First-principles data

## Ga6 In1 Zn6 in Immm, orthorhombic
r2SCAN results
Zn 3d orbital occupancy per atom: 10
mean energy of the filled zinc 3d states measured from the Fermi level: -8.01 eV
In 5s orbital occupancy per atom: 1.4
mean energy of the filled indium 5s states measured from the Fermi level: -4.19 eV
In 5p orbital occupancy per atom: 1.7
mean energy of the filled indium 5p states measured from the Fermi level: -4.86 eV

## Ca1 Cd1 P2 Sr1 in Cmc2₁, orthorhombic
r²SCAN+rVV10 results
E_hull: 0.0 meV per atom
crystal binding energy relative to isolated atoms: 3.64 eV/atom
density ρ: 4.07 g cm⁻³

## Cu4 Zn5 in I4/mmm, tetragonal
r2SCAN results
remark: metallic, and in good metals electrons carry most of the heat
Pugh ratio (K/G): 4.01
longitudinal elastic wave velocity (vl): 4.49 km/s
shear sound velocity: 1.94 km/s
mean sound velocity vm: 2.20 km/s
Debye temperature θD: 281 K
glass limit of κ_lat: 0.86 W/(m K)

## Hf4MnCu in P4/mmm
r2SCAN results
total DOS at the Fermi energy calculated with SOC: 0.69 per eV per atom
E_coh (SOC): 5.28 eV/atom